Computed values

hydroxylated m-HfO2(-111) with 2.3 terminal OH, 2.3 bridging OH and 2.3 H2O per nm², C atom (in C6H18N3Zr; bonded to 3 H and N; one of 6 alike) of the adsorbed product of the step O-H* + Zr(NMe2)4 → O-Zr(NMe2)3* + HNMe2, coverage 0.76 per nm² by r2SCAN on r2SCAN+rVV10 geometries (remark: the product may have lower forms) → ground-state Bader charge of C 0.37 e, q_Bader(C) with the core hole (hole charge included) -0.75 e, Bader electrons gained by the adsorbate upon core-hole creation (overestimates the charge transfer) 0.12, spread of initial-state C 1s binding-energy shifts over like sites (maximum minus minimum) 0.53 eV